First-principles data

| Crystal | Space group | Case | Method | Remark | Result |
|---|---|---|---|---|---|
| W2SSeTe2 | P3m1 | neutral W vacancy (next to 3 S and 3 Se), 24-atom cell | TPSSh | doubtful | calculated energy separation between the highest filled and lowest empty states 0.044 eV |
| Pd6Te5S | R32 | - | r2SCAN meta-GGA | - | atomic volume 20.9 Å^3/atom |
| Pt$_4$Cu (110) surface | I4/m, No. 87 | 12.9 Å film | v2-sregTM | - | DOS near E$_F$ (about ±0.2 eV) 1.309 states/eV per atom |
| SmSeO$_3$Cl (010) surface | Pnma, No. 62 | 7.1 Å film | DFT (PBEsol) | - | ionisation energy 6.47 eV |
| Hf2O | Pnnm | - | LDA (VWN) | - | DOS near E$_F$ (about ±0.2 eV) 0.327 states/eV per atom |
| Fr$_2$Ni$_3$S$_4$ (110) surface | Fmmm, No. 69 | 7.6 Å film | r2SCAN+rVV10 | - | net magnetization 0.15 Bohr magnetons per atom |
| Ag$_2$Te$_3$ (010) surface | Immm, No. 71 | 4.3 Å film | HSE06 hybrid DFT | doubtful | E$_{vac}$ − E$_F$ 4.14 eV |
| WRu2Zn | P4/mmm | (110) surface, 4.3 Å film | optB88-vdW | - | DOS near E$_F$ (about ±0.2 eV) 0.996 states/eV per atom |
| Ru$_2$Ge$_3$ | P$\bar{4}$c2, No. 116 | Mg incorporated on the Ru sublattice ($\mathrm{Mg_{Ru}}$) (site 1 of 3), 1 in 16 | DFT (PBEsol) | - | calculated energy separation between the highest filled and lowest empty states 0.023 eV |
| A15 Mo3Sn | Pm-3n | Ti substituting for Sn, 1 in 8 | HSE06 hybrid DFT | - | substitution energy -0.55 eV |
| ZrSe$_3$ | P2$_1$/m, No. 11 | Pt incorporated on the Zr sublattice ($\mathrm{Pt_{Zr}}$), 12.5% Pt | r2SCAN+rVV10 | - | a-axis lattice constant 5.339 Å; unit-cell edge length b 3.807 Å; cell length c 9.648 Å; avg. dopant–NN distance (8 neighbors) 2.853 Å; volume change per atom 1.348 % |
| CoPtSe4 | P2/m | sheet, 1 layer | r2SCAN meta-GGA | - | E$_{vac}$ − E$_F$ 5.73 eV |
| Pd$_2$OCl$_2$ | I4$_1$/amd, No. 141 | - | r2SCAN meta-GGA | - | formation energy per atom -0.62 eV/atom |
| Y$_8$Ni | P$\bar{6}$2m, No. 189 | - | PET-OMat-S (machine-learned potential) | - | shear modulus (VRH average) 20.96 GPa; VRH-averaged elastic modulus E 53.53 GPa; elastic constant C$_{11}$ 66.31 GPa; elastic constant C$_{12}$ 30.75 GPa; elastic constant C$_{13}$ 24.13 GPa; elastic constant C$_{33}$ 69.23 GPa |
| Cs$_2$Li$_2$HfSe$_4$ | C222, No. 21 | Ba incorporated on the Cs sublattice ($\mathrm{Ba_{Cs}}$), 1 in 8 | HSE06 hybrid DFT | doubtful: it includes the strain energy of another functional's geometry | substitution energy 0.55 eV |
| In2Ga3Al2N7 | Cm | neutral N vacancy (next to 2 Al, 1 Ga and 1 In), 42-atom cell, from the pure elements | DFT (PBEsol) | - | ΔE$_f$ 3.81 eV |
| Cs$_2$MoOCl$_5$ (100) surface | I4mm, No. 107 | 7.2 Å film | r2SCAN+D3(BJ) | doubtful: it includes the strain energy of another functional's geometry | surface energy 0.16 J/m^2 |
| ordered IrIn$_{0.2}$Ga$_{0.8}$ (110) surface | P4/mmm, No. 123 | 6.3 Å film | DFT (PBEsol) | - | DOS near E$_F$ (about ±0.2 eV) 0.592 states/eV per atom |
| WMoCr | - | (100) film, about 9 Å thick (on the ordered crystal's own axes), with V for the outermost Cr | DFT (PBEsol) | - | DOS near E$_F$ (about ±0.2 eV) 1.017 states/eV per atom |
| MgAg$_2$GeSe$_4$ | I$\bar{4}$, No. 82 | - | PET-OMat-S (machine-learned potential) | without LO-TO splitting | highest Γ-point phonon frequency 264 cm-1 |
| Ta$_2$NbGa$_2$ (100) surface | P4/mbm, No. 127 | 13.7 Å film | BEEF-vdW | - | DOS near E$_F$ (about ±0.2 eV) 0.615 states/eV per atom |
| LaY3Sc4O12 | Pm | Hf substituting for Sc (site 1 of 2), 1 in 8 | r2SCAN meta-GGA | - | a-axis lattice constant 5.504 Å; unit-cell edge length b 7.961 Å; cell length c 5.755 Å; avg. dopant–NN distance (6 neighbors) 2.086 Å; volume change per atom 0.620 % |
| HgCdSTe | R3m, No. 160 | - | r2SCAN meta-GGA | - | a-axis lattice constant 4.422 Å; cell length c 21.65 Å |
| Bi$_2$S$_3$O$_{12}$ | C2/c, No. 15 | Zn incorporated on the Bi sublattice ($\mathrm{Zn_{Bi}}$), 1 in 4 | HSE06 hybrid DFT | - | calculated largest eigenvalue gap in the neighborhood of the Fermi level 4.535 eV; calculated energy separation between the highest filled and lowest empty states 1.383 eV; net spin magnetic moment per cell 1 μB; max. atomic spin moment m$_s$ 0.560 μB |
| Cs$_2$IrClBr$_5$ (100) surface | I4mm, No. 107 | 11.0 Å film | HSE06 hybrid DFT | - | conduction band minimum below the vacuum level 5.92 eV |
| BaRhBiO$_6$ | P312, No. 149 | - | DFT (PBEsol) | - | max. atomic spin moment m$_s$ 0.901 μB |
| Si8Ge5Sn3 | P1 | neutral Si vacancy (site 6 of 8), 32-atom cell, from the pure elements | r2SCAN meta-GGA | - | ΔE$_f$ 1.18 eV |
| Nb$_5$In$_2$ | C2/m, No. 12 | - | HSE06 hybrid DFT | - | calculated bandgap energy 0.00 eV |
| HfMoS$_2$TeSe | Imm2, No. 44 | - | DFT-LDA | doubtful: it includes the strain energy of another functional's geometry | excess enthalpy over a mechanical mixture of Imm2 Hf$_2$S$_2$TeSe and Imm2 Mo$_2$S$_2$TeSe 91.02 meV atom⁻¹ |
| Mg$_4$Pt$_2$Ga$_3$ | C2/m, No. 12 | - | DFT (PBEsol) | - | atomic volume 17.6 Å^3/atom |
| Pd$_6$Ag$_5$Sn | P2/m, No. 10 | neutral antisite Ag on the Pd sublattice ($\mathrm{Ag_{Pd}}$) (next to 6 Ag, 4 Pd and 2 Sn), 24-atom cell | DFT (PBEsol) | - | DOS near E$_F$ (about ±0.4 eV) 0.283 states/eV per atom |
| ordered Hf$_{0.5}$Zr$_{0.5}$Ga (100) surface | I$\bar{4}$m2, No. 119 | 9.6 Å film | HSE06 hybrid DFT | - | calculated bandgap energy 0.00 eV |